PBEsol ΔSCF on r2SCAN+rVV10 geometries gives a Zr atom (bonded to 4 Cl, and to 5 Cu of the surface) of intact adsorbed ZrCl4 on clean Cu(100) (surface coverage 0.99 nm⁻²) (remark: its lab check passed, but had no case like this; its calibration, in a metal, may not carry over; less sure for a transition metal in a compound) a core-level Zr 3d5/2 binding energy (from the Fermi level, calibrated to one measured line) of 180.36 eV.

HSE06 ΔSCF on r2SCAN+rVV10 geometries predicts that a surface Zr atom (bonded to 6 O and H, and to C of the adsorbate; 1.5 Å below the adsorbate-free surface's top heavy atom) beside intact adsorbed Zr(NEtMe)4 on pristine monoclinic ZrO$_{2}$($\bar{1}$11) (surface coverage 0.75 nm⁻²) (remark: its lab check passed, but had no case like this; its calibration, in a metal, may not carry over; less sure, as electrons probably drifted into a level that the hole pulls down; less sure for a transition metal in a compound) has a core-level Zr 3d5/2 binding energy (from the vacuum level of the adsorbate-free surface, calibrated to one measured line) of 186.72 eV.